DFT results

Calculations on the reaction Ru(acac)* + H* → Ru* + Hacac* on Ru(0001) (Hacac: acetylacetone (enol), acac: acetylacetonate) with rev-vdW-DF2 yield a Ru-C distance in the transition state (breaking bond) of 3.02 Å, a O-H distance in the transition state (forming bond) of 1.30 Å, a magnitude of the transition state's imaginary frequency (rigid slab) of 1215 cm-1, a net Bader charge on the adsorbate in the transition state of -0.43 e and a zero-point correction to the forward barrier of -0.14 eV.